DFT results

Bi2CaF8, film with its surfaces parallel to the (100) planes, about 8 Å thick (on the ordered crystal's own axes) | HISS | CBM depth below vacuum 3.53 eV
hexagonal YH3O3 in P63/m, (0001) surface, 7.0 Å film | SCAN | CBM depth below vacuum 1.12 eV
AgBr, (110) film, about 14 Å thick, with Na for the outermost Ag | revTPSS | CBM depth below vacuum 3.01 eV
triclinic RbCl3 in P-1, (100) facet, 22.0 Å film | DFT (LDA) | CBM depth below vacuum 4.79 eV
rhombohedral CuGdO2 in R-3m, (11-20) facet, 7.2 Å film | hybrid DFT (HSE06) | CBM depth below vacuum 1.40 eV
tetragonal Sr5SSe4 in I4/mmm, (100) facet, 4.4 Å film | DFT (r2SCAN) | CBM depth below vacuum 1.83 eV
scheelite-type CaMoO4 in I41/a, (101) surface, 9.5 Å film | AM05 | CBM depth below vacuum 2.04 eV
cubic MgO2 in Pa-3, (110) facet, 5.1 Å film | DFT-PBEsol | CBM depth below vacuum 2.73 eV
TiSiC2 in Pmc21, (010) surface, 11.9 Å film | WC | CBM depth below vacuum 3.43 eV
MgSiPAs in Cc, (010) surface, 8.3 Å film | hybrid DFT (HSE06) | CBM depth below vacuum 4.10 eV
orthorhombic Pd2Se3 in Cmcm, isolated sheet, 1 layer | HSE06+D3 | CBM depth below vacuum 4.11 eV
rhombohedral HgSnS2 in R-3m, (11-20) facet, 7.3 Å film | DFT-PBEsol | CBM depth below vacuum 4.44 eV
LaHCl2 in R3m, sheet, 1 layer | optB88-vdW | CBM depth below vacuum 3.60 eV
rhombohedral NiPdF2 in R-3m, (11-20) facet, 8.6 Å film | hybrid DFT (HSE06) (remark: doubtful) | CBM depth below vacuum 4.53 eV
Sr2Ca2Bi2S in I4/mmm, (100) surface, 10.3 Å film | DFT (r2SCAN) | CBM depth below vacuum 2.29 eV
HgZn2Se3 in Cc, (010) surface, 12.3 Å film | HSE03 | CBM depth below vacuum 4.23 eV